crystal, space group, case, method, remark, result
aminated m-HfO2(001) with 3.8 bridging NH2/nm² and 3.8 bridging OH/nm², -, "surface Hf atom (bonded to 5 O and N, and to O of the adsorbate; 1.1 Å below the adsorbate-free surface's top heavy atom) beside intact adsorbed hexafluoroacetylacetone (enol), θ = 0.95 nm⁻²", HSE06 ΔSCF on r²SCAN+rVV10 geometries, "its lab check passed, but had no case like this; the surface is metastable, as it has a lower form; at best metastable, as a reacted form is lower; a bond of the surface opens; less sure for a transition metal in a compound", core-level Hf 4f7/2 binding-energy shift (relative to the substrate's own line) -0.10 eV
tetragonal (P42/nmc) HfO2 with Si on 6.25% of the cation sites and Ti on 6.25% of the cation sites, -, "stress-free, one quasi-random Hf28Si2Ti2O64 cell", DFT-PBEsol, "the same calculation in r2SCAN+rVV10 missed its lab check; the tetragonal cell is distorted, and is tetragonal only on average; the cell is held, and may deform if free", mean static permittivity (at fixed strain) 50.6; lowest principal static permittivity (at fixed strain) 19.9; middle principal static permittivity (at fixed strain) 63.3; highest principal static permittivity (at fixed strain) 68.7
amorphous oxide with a metal composition of In:Ga:Zn = 1:2:1, -, "O atom (bonded to 2 Ga and 1 Zn; to 3 Ga and 1 Zn without the defect; 2.26 Å from the defect) at an O vacancy (charge +2; the missing O was bonded to 1 In, 2 Ga and 1 Zn; nearest metals In at 2.2 Å, Ga at 2.3 Å, Ga at 2.3 Å, Zn at 2.4 Å and Ga at 3.2 Å)", LAK on r²SCAN geometries, such values missed their lab check; a learned potential made the glass; includes a lasting rearrangement of the glass, quadrupole coupling C_Q of ¹⁷O 5.00 MHz
"silylated SiO2 (α-cristobalite, (101) face) with 2.4 –OSi(CH₃)₃ and 2.4 residual OH per nm²", -, "C atom (in a molecule with no bond to the surface; bonded to 3 H and O; C-O 1.39 Å; one of 3 alike) of intact adsorbed Hf(OMe)4, θ = 0.61 nm⁻²", r²SCAN on r²SCAN+rVV10 geometries, one of several forms of this termination, "Bader charge of C (ground state) 0.56 e; Bader charge of C (with the core hole, counting its charge) -0.50 e; adsorbate's gain of Bader electrons with the core hole (which overstates the charge transfer) 0.05; range of the initial-state C 1s shifts over the like atoms (highest less lowest) 0.08 eV"
dissociation of adsorbed SiHCl3 into SiCl3* and H* on Si-terminated MoSi2(112) (tetragonal phase) bearing 4.0 N(CH3)2 per nm², -, lateral cell area: 1.24 nm², harmonic transition-state theory on r²SCAN+rVV10//rev-vdW-DF2, "the same calculation in rev-vdW-DF2 missed its lab check on clean surfaces' barriers; the barrier may be too low, as DFT didn't follow the whole path; may be too fast, as any rise to the separated fragments isn't counted", "log10 of the forward rate constant in s⁻¹ (200 °C) 1.1; log10 of the forward rate constant in s⁻¹ (300 °C) 3.1; log10 of the forward rate constant in s⁻¹ (400 °C) 4.5; log10 of the reaction probability per collision from the gas (300 °C, if the layer doesn't block it) -10.3"
BAs, "F-43m, cubic", under [111] uniaxial compressive stress, DFT-r2SCAN, -, strain energy (at 23.1% compressive strain) 1012.2 meV/atom; strain energy (at 23.6% compressive strain) 1057.9 meV/atom; strain energy (at 24% compressive strain) 1094.7 meV/atom; strain energy (at 24.5% compressive strain) 1139.4 meV/atom; strain energy (at 25% compressive strain) 1183.5 meV/atom; strain energy (at 26% compressive strain) 1266.0 meV/atom
amorphous oxide with a metal composition of In:Ga:Zn = 2:1:3, -, "Zn atom (bonded to 4 O; 2.58 Å from the defect) at an O vacancy (charge +2; the missing O was bonded to 2 In and 2 Zn; nearest metals Zn at 1.8 Å, In at 2.6 Å, Zn at 2.6 Å, In at 2.7 Å and In at 3.4 Å)", HSE06 on r²SCAN geometries, such values missed their lab check; a learned potential made the glass; includes a lasting rearrangement of the glass, quadrupole coupling C_Q of ⁶⁷Zn 18.9 MHz
diamond cubic Si, Fd-3m, "Bi on Si's site next to Sb on Si's site, net spin 1 μB at charge +1 and 0 μB at charge 0", HISS, it has rearranged away from the named sites; the pair isn't bound at some charges; one vibration describes it poorly; such values missed their lab check, "Huang Rhys factor (charge +1, from the geometry of charge 0) 53; effective phonon energy (charge +1, along the +1/0 configuration coordinate) 9 meV; effective phonon energy (charge 0, along the +1/0 configuration coordinate) 9 meV; emission width at 0 K (hole capture at charge 0) 0.12 eV"
indium gallium zinc oxide (InGaZnO4), "P2/m, monoclinic", "nearest-neighbor Zn_Ga–Ga_Zn pair, cation-ordered structure, total magnetic moment 1 μB for q = +1 and 0 μB for q = 0, metastable configuration at q = +1", DD-r²SCAN, such values missed their lab check, "effective phonon energy (charge +1, along the +1/0 configuration coordinate) 25 meV; relaxation energy (charge 0, from the geometry of charge +1) 1.29 eV; Huang Rhys factor (charge 0, from the geometry of charge +1) 38; effective phonon energy (charge 0, along the +1/0 configuration coordinate) 30 meV; emission width at 0 K (electron capture at charge +1) 0.52 eV"
nitrogen on the oxygen site near the Al2O3/Al0.25Ga0.75N(0001) interface, -, "amorphous Al2O3 on Al0.25Ga0.75N(000-1) (N face), interface no. 2, 2.9 Å from the interface into the Al2O3, site with 3 Al nearest neighbours", DFT-HSE06, one site in one model; a metastable level; its depth differs with its charge; this method missed its lab check, transition level above valence band of Al0.25Ga0.75N (+1/0) 0.31 eV; transition level below conduction band of Al0.25Ga0.75N (+1/0) 3.40 eV; transition level above valence band of amorphous Al2O3 (+1/0) 1.11 eV; transition level below conduction band of amorphous Al2O3 (+1/0) 4.32 eV
ordered Hf0.5Zr0.5O2, "Pc, monoclinic", "Ge_Hf defect, net spin moment: 1 μB for charge -1, 0 μB for charge -2", HISS, one charge is never the lowest (negative U); such values missed their lab check, vertical emission energy if radiative (electron capture at charge -1) 0.83 eV; vertical photoionization energy (electron release from charge -2) 3.63 eV
Si0.5Ge0.5(100)(2×1) surface with one hydrogen atom bonded to each end of every dimer, -, "surface Si atom (bonded to 3 Ge, and to N of the adsorbate; level with the adsorbate-free surface's top heavy atom) beside reacted NH (turned into NH2 (with H from the slab, on Si)), θ = 0.82 nm⁻²", HSE06 ΔSCF on r²SCAN+rVV10 geometries, one random arrangement of the alloy; other products may be lower, "core-level Si 2p3/2 binding energy (from the vacuum level of the adsorbate-free surface, calibrated to one measured line) 104.61 eV; core-level Si 2p3/2 binding-energy shift (relative to the substrate's own line) 0.61 eV"
AlH(N(CH3)3) adsorbed on Al/Cu-terminated η2-CuAl(001) (axes b < c < a), -, -, rev-vdW-DF2, -, shortest bond from adsorbate Al to surface Cu 2.56 Å; shortest bond from adsorbate Al to surface Al 2.58 Å; shortest bond from adsorbate H to surface Al 1.78 Å; Al-N bond length within the adsorbate 2.08 Å; C-N bond length within the adsorbate 1.48 Å; Al-H bond length within the adsorbate 1.72 Å
4H-SiC, "P6_3mc, hexagonal", "pair made of vanadium replacing silicon and sulfur replacing carbon, 4H polytype, charge 0, spin 3/2, on the quasi-cubic site of C and the quasi-cubic site of Si, about Cs symmetry, nucleus: Si with 4 C at 1.83 to 1.93 Å, 2.68 Å from the atom with the most spin", r²SCAN on HSE06 geometries, -, net spin on the atom (in its Voronoi cell) 0.035 electrons
amorphous Ga-Zn mixed oxide with a molar Ga-to-Zn ratio of 2:1, -, "O atom (bonded to 2 Ga and 1 Zn; 2.62 Å from the defect) at interstitial H (charge -1; as H on metal; nearest metals Ga at 1.6 Å, Ga at 2.5 Å, Zn at 2.6 Å, Ga at 2.9 Å and Ga at 3.1 Å)", HSE06 on r²SCAN geometries, such values missed their lab check; a learned potential made the glass; usually not the lowest form at this charge, quadrupole coupling C_Q of ¹⁷O 5.70 MHz
adsorbate-free monoclinic WO3(001) surface, -, "ordered monolayer of the thiol C6HF5S (R-SH → RS* + H*, R = pentafluorophenyl, H* on a surface anion), Γ = 1.84 molecules nm⁻², 1/cell", rev-vdW-DF2, "this kind of calculation missed its lab check; such changes were mostly too negative; protons moved, so the layer isn't quite the equation's product", "change in work function on coating (the step in the vacuum level, with no band bending) -0.43 eV"
MgZnO2 (Pmc21) with In on 12.5% of the Mg sites (2.6×10²¹ cm⁻³), -, "ordered alloy, periodic array of neutral dopants, at the undoped r2SCAN lattice, no spin-orbit coupling", TASK on r²SCAN geometries, not checked against measurements, Fermi level above the conduction band edge (undoped host with as many electrons in rigid bands) 1.484 eV; density of states at the Fermi level (undoped host with as many electrons in rigid bands) 3.4e+21 per eV per cm³
the reactant complex of the gas-phase protolysis Al(CH3)(NH2)Cl + NH3 → Al(NH2)2Cl + CH4, -, singlet, ωB97X-D3(BJ), -, Al-C distance (bond that the reaction breaks) 1.95 Å; Al-C Mayer bond order (bond that the reaction breaks) 1.09; H-N distance (bond that the reaction breaks) 1.02 Å; H-N Mayer bond order (bond that the reaction breaks) 0.96; Al-N distance (bond that the reaction forms) 2.05 Å; Al-N Mayer bond order (bond that the reaction forms) 0.53
amorphous oxide with a metal composition of In:Ga:Zn = 5:1:3, -, "O atom (neighbours Ga at 1.83 Å (which has 4 O), In at 2.08 Å (6 O), In at 2.14 Å (5 O), In at 2.34 Å (6 O); 2.61 Å from the defect) at interstitial H (charge -1; as H on metal; nearest metals In at 2.0 Å, In at 2.0 Å, Zn at 2.6 Å, Zn at 3.0 Å and Ga at 3.2 Å)", DFT-r2SCAN, "such values missed their lab check; a learned potential made the glass; usually not the lowest form at this charge; the sign means little, as η is near 1", quadrupole coupling C_Q of ¹⁷O -2.87 MHz; field-gradient asymmetry η 0.97
amorphous-phase In2O3, -, "O atom (bonded to 4 In; 3.00 Å from the defect) at an O vacancy with one H 2.6 Å away (charge -1; as H on metal; the missing O was bonded to 4 In; the metals nearest to the vacant site are In at 1.8 Å, In at 2.1 Å, In at 2.3 Å, In at 3.0 Å and In at 3.9 Å)", HSE06 on r²SCAN geometries, "such values missed their lab check; a learned potential made the glass; it may ionize in a larger cell; metals trap two of the electrons, and in HSE06 such forms are almost never as stable as charge +1", quadrupole coupling C_Q of ¹⁷O 4.14 MHz
OH adsorbed on Mo(110) precovered with 2.9 (CH3)3CN per nm², -, 1.75 nm² cell, RPBE//rev-vdW-DF2, the same calculation in rev-vdW-DF2 missed its lab check on clean surfaces; the clean surface's cell may differ in width, change in adsorption energy from the clean surface (positive if weaker) 0.23 eV
*Al(CH3)ClF → *Al(CH3)F + *Cl on the Al/Ru-terminated RuAl(110) facet, -, -, RPBE//rev-vdW-DF2, -, activation barrier from the adsorbed reactant 0.14 eV; energy of the transition state relative to the gas-phase reactant -0.86 eV
Ti, "P6_3/mmc, hexagonal", migration of the lithium interstitial, RPBE on r²SCAN geometries, the same calculation in r2SCAN missed its lab check; a lower path may be missing, energy of the highest saddle above the substitutional guest 2.02 eV
the reaction CH3CCH* → CH2CCH* + H* on Al-terminated NiAl(100), -, -, r²SCAN+rVV10//rev-vdW-DF2, the same calculation in rev-vdW-DF2 missed its lab check, activation barrier from the adsorbed reactant 1.07 eV; energy of the transition state relative to the gas-phase reactant -1.88 eV
intermetallic Ru2Al3, "I4/mmm, tetragonal", "iron diffusion via vacancies, substitutional on the Al site, paired with an Al vacancy, chemical potentials limited by the elemental phases or spontaneous vacancy formation, competing compounds neglected", PBEsol on r²SCAN geometries, the same calculation in r2SCAN missed its lab check; an upper bound; diffusion in real samples may be far faster, activation energy of diffusion with equilibrium vacancies (Ru-rich) 2.72 eV; activation energy of diffusion with equilibrium vacancies (Al-rich) 3.84 eV
gallium nitride (GaN), -, "nearest-neighbor Sn_Ga–B_Ga pair, charge +1, C1 symmetry, local vibrational mode: the 4th highest of 7, mainly a stretch of N-B, in a phonon gap", DFT-r2SCAN, -, share of the mode's kinetic energy (on an N 1.70 Å from the defect's B) 0.38; share of the mode's kinetic energy (on the defect's B) 0.22; share of the mode's kinetic energy (on a nearby N) 0.10; share of the mode's kinetic energy (on an N 1.63 Å from the defect's B) 0.06; share of the mode's kinetic energy (on an N 1.67 Å from the defect's B) 0.04; share of the mode's kinetic energy (on an N 1.65 Å from the defect's B) 0.03
amorphous oxide with a metal composition of In:Ga:Zn = 2:3:1, -, "In atom (bonded to 5 O; 3.94 Å from the defect) at an O vacancy holding two H (charge +2; as one H on metal and a hydroxyl; the missing O was bonded to 1 In and 2 Ga; nearest metals Ga at 1.9 Å, In at 2.1 Å, Ga at 2.5 Å, In at 3.1 Å and Ga at 3.5 Å)", DFT-r2SCAN, "not checked against measurements; a learned potential made the glass; without the cell's charged background, about 0.2 eV higher per unit of positive charge; with the core hole its sign may differ", initial-state In 1s binding-energy shift (relative to its element's mean in the defect-free film) -0.24 eV; initial-state In 1s binding-energy shift (relative to the same atom without the defect) 0.04 eV
Al(CH3)3 adsorbed on Ru(10-15) precovered with 2.4 Me-amd per nm², -, "1.69 nm² cell, Me-amd: N,N'-dimethylacetamidinate", r²SCAN+rVV10//rev-vdW-DF2, the same calculation in rev-vdW-DF2 missed its lab check on clean surfaces; an adsorbed state may be short-lived; it may split as it lands, adsorption energy (negative if bound) -2.47 eV
monoclinic ZrO2, "P2_1/c, monoclinic", "Bi_Zr defect, net spin moment: 0 μB for charge +1, 1 μB for charge 0", DFT-HSE06, one charge is never the lowest (negative U), mass-weighted displacement ΔQ between the charge states (+1/0) 1.52 amu^½ Å; largest displacement of an atom between the charge states (+1/0) 0.14 Å
polar o-phase (Pca21) Hf0.5Zr0.5O2 (111) layer between two grounded Pt (111) contacts, -, "6 cation planes thick, ordered alloy, fcc Pt strained to fit the film, abrupt single-domain model, polarization counted from cubic fluorite, with 1 O added for each outermost cation at its top interface, at the top electrode", TASK on r²SCAN+rVV10 geometries, the same calculation in r2SCAN+rVV10 missed its lab check; an electrode reconstructed; includes any change in the interface's bonding, change in the electron barrier on polarization switching (pointing away from the electrode minus toward it) -0.34 eV
wurtzite-structure AlN containing 8.33 at.% magnesium and 8.33 at.% tin relative to total cations, -, "cell and ions relaxed to zero stress, single Al40Mg4Sn4N48 SQS cell", HSE06 on r²SCAN+rVV10 geometries, this method missed its lab check, calculated band gap (counting any defect levels) 3.73 eV
V_O–NH complex near the a-SiO2/β-Ga2O3(-201) interface, -, 1.0 Å from interface 1 on the β-Ga2O3 side, DFT-HSE06, one site in one model; not checked against measurements, binding energy (positive if bound) relative to a free NH radical (charge 0 before and after) 5.60 eV; binding energy (positive if bound) relative to a free NH radical (Fermi level at mid-gap of β-Ga2O3) 4.88 eV; binding energy (positive if bound) relative to a free NH radical (Fermi level at the CBM of β-Ga2O3) 5.60 eV